DFT results

Compound	Symmetry	Theory	Bulk modulus [GPa]
rhombohedral C7Hf3Ti4	R-3m	PBEsol	255
Hf2TiVN4	R-3m	SevenNet-l3i5 (machine-learned potential)	255
monoclinic Al7As4GaP4	Cm	PBEsol	79
hexagonal Al3Mg2Rh	P63/mmc	PET-OMat-S (machine-learned potential)	93
monoclinic IrY8Zn2	C2/m	PBEsol	57
monoclinic Cu2MgS2SeSiTe	Cm	r²SCAN	67
Cd3HgZnS5	R3m	PET-MAD-S 1.6 (machine-learned potential)	60
cubic BeS4Zn3	P-43m	PET-MAD-S 1.6 (machine-learned potential)	79
Hf2PtNiSi2	R3m	HISS	176
orthorhombic Co6Cu3NiRu6	Fmm2	PET-OMat-S (machine-learned potential)	188
orthorhombic Hf2In3Zr	Cmmm	MACE-MPA-0 (machine-learned potential)	107
orthorhombic ordered Zr0.25Ti0.75Ni2	Immm	PET-OMat-S (machine-learned potential)	162